| compound | symmetry | theory | unscreened plasma energy of the conduction electrons [eV] | lowest plasmon energy [eV] | solar absorptance α_s (opaque) [%] | daylight transmission at 10 nm thickness [%] | interband ε_2 averaged over 800–2500 nm |
|---|---|---|---|---|---|---|---|
| AgPd4La | F-43m | r2SCAN | 3.97 | 9.23 | 43 | 22 | 33 |